DFT results

## TaMnFe4 (P-6m2)
SevenNet-l3i5 (machine-learned potential) results
heat of formation: -0.11 eV/atom

## TaPtS4 (P2/m), at 2 GPa
r2SCAN+D3(BJ) results
longest Ta–X distance (X = first-shell neighbor): 2.469 Å
dilatation ΔV/V: -4.647 %

## MnCoNi2 (Pmmm), -0.75% strain applied along the [010] axis
PET-OMat-S (machine-learned potential) results
strain energy: 0.251 meV atom⁻¹
longitudinal stress in uniaxial tension (+) or compression (−): -0.891 GPa

## lead pyroantimonate (Fd-3m)
PBE results
ρ_calc: 7.990 g/cm3
⟨dNN⟩: 2.135 Å
lattice parameter along the a axis: 10.86 Å
Sb-site bond length averaged over the 6 nearest neighbours: 2.053 Å
measured: a = 10.4 Å (cubic E8_1)